Calculated properties

## bare (010) surface of β-Ga₂O₃, reaction Ga* + 3 HCl(g) + THF(g) → Ga vacancy holding 3 H + GaCl3(THF)(g) at a top Ga atom (originally bonded to 3 O), 1.37 nm^2 surface supercell
RPBE//r²SCAN+rVV10 results
remark: not checked against measurements; the surface is metastable, as it has a lower form
overall reaction energy per atom removed: -4.59 eV

## crystalline PdCl₂ (Pnnm), etch reaction PdCl2(s) + Hhfac(g) → PdCl(hfac)(g) + HCl(g)
RPBE//r²SCAN+rVV10 results
remark: only r2SCAN+rVV10 has a lab check's verdict
overall reaction energy per atom removed: 1.25 eV

## CaF₂ (111), reaction Ca* + 2 F* + H(Me2amd)(g) → Ca vacancy + CaF(Me2amd)(g) + HF(g) (Me2amd = N,N'-dimethylacetamidinate) at a top Ca atom (originally bonded to 7 F), 1.52 nm^2 surface supercell
ωB97M-V//r²SCAN+rVV10 results
remark: r2SCAN+rVV10 missed its lab check on which materials etch
overall reaction energy per atom removed: 6.87 eV

## GaF₃(011̄2) surface at its five-coordinated site, reaction Ga* + 3 F* + SiBr4(g) → Ga vacancy + GaF2Br(g) + SiFBr3(g) at a top Ga atom (originally bonded to 5 F), 2.01 nm^2 surface supercell
HSE06-D3(BJ)//r²SCAN+rVV10 results
remark: r2SCAN+rVV10 missed its lab check on which materials etch
overall reaction energy per atom removed: 3.19 eV

## crystalline CdF₂ (Fm-3m), etch reaction CdF2(s) + Hacac(g) → CdF(acac)(g) + HF(g)
HSE06-D3(BJ)//r²SCAN+rVV10 results
remark: only r2SCAN+rVV10 has a lab check's verdict
overall reaction energy per atom removed: 2.56 eV

## CuBr (110), reaction Cu* + Br* + Hhfac(g) → Cu vacancy + Cu(hfac)(g) + HBr(g) at a top Cu atom (originally bonded to 3 Br), 1.78 nm^2 surface supercell
RPBE//r²SCAN+rVV10 results
remark: r2SCAN+rVV10 missed its lab check on which materials etch; the whole slab distorted, so it may not be the real surface
overall reaction energy per atom removed: 1.91 eV

## bulk CuCl (F-43m), etch reaction CuCl(s) + Hacac(g) → Cu(acac)(g) + HCl(g)
rev-vdW-DF2//r²SCAN+rVV10 results
remark: only r2SCAN+rVV10 has a lab check's verdict
overall reaction energy per atom removed: 2.37 eV

## SrF2(111), reaction Sr* + 2 F* + 2 PMe3(g) → Sr vacancy + SrF2(PMe3)2(g) at a top Sr atom (originally bonded to 7 F), 1.29 nm² cell
HSE06-D3(BJ)//r²SCAN+rVV10 results
remark: not checked against measurements
overall reaction energy per atom removed: 5.12 eV

## crystalline LaCl₃ (P63/m), etch reaction LaCl3(s) + CH3SH(g) → LaCl2(SCH3)(g) + HCl(g)
r²SCAN+rVV10 results
overall reaction energy per atom removed: 4.35 eV

## F-covered bixbyite In₂O₃(111) with 3.4 F atoms per nm², reaction In* + 3 F* + THF(g) → In vacancy + InF3(THF)(g) at a top In atom (originally bonded to 3 O and 3 F), 1.78 nm^2 surface supercell
r²SCAN+rVV10 results
remark: not checked against measurements
overall reaction energy per atom removed: 5.24 eV

## fluorinated monoclinic HfO₂(1̄11) surface at a F coverage of 18.3 nm⁻², reaction Hf* + 4 F* + CH3SH(g) → Hf vacancy + HfF3(SCH3)(g) + HF(g) at a top Hf atom (originally bonded to 6 F; already out on the surface, 6.3 Å from its lattice site), rebuilt surface, 1.31 nm² simulation cell
HSE06-D3(BJ)//r²SCAN+rVV10 results
remark: r2SCAN+rVV10 missed its lab check on which materials etch; the surface has many rebuilt forms, and lower ones may exist; the surface is metastable, as it has a lower form
overall reaction energy per atom removed: 3.32 eV

## fluorinated rutile SnO2(110), with 9.3 F per nm², reaction Sn* + 4 F* + 3 iPrOH(g) → Sn vacancy + SnF(OiPr)3(g) + 3 HF(g) at a top Sn atom (originally bonded to 5 O and 1 F), 1.29 nm² cell
rev-vdW-DF2//r²SCAN+rVV10 results
remark: r2SCAN+rVV10 missed its lab check on which materials etch; sensitive to the slab's thickness
overall reaction energy per atom removed: 5.25 eV